* Cr2SnGe3 (Amm2): PBEsol (remark: doubtful: it relaxed to a cell whose proportions differ from the given one's by over 8%) energy of formation 0.11 eV per atom